DFT results

m-HfO₂, cobalt at an interstitial site, spin-polarized, total moment 1 μB at charge state +2 and 2 μB at charge state +1 by HSE06 (remark: a lower electronic state was found; the host also self-traps holes; such values missed their lab check) → emission FWHM at 0 K for hole capture in charge state +1 0.60 eV